Calculated properties

r²SCAN gives an O atom (bonded to 1 Ga and 2 Zn; 2.29 Å from the defect) at interstitial H (charge +1; as a hydroxyl; nearest metals Zn at 2.3 Å, Ga at 2.4 Å, Zn at 2.8 Å, Zn at 2.9 Å and Zn at 3.1 Å) in amorphous InGaZnO4 of low density (5.53 g/cm³) (remark: such values missed their lab check; a learned potential made the glass) a ¹⁷O quadrupole coupling C_Q (eQV_zz/h) of -3.87 MHz and an EFG tensor asymmetry of 0.63.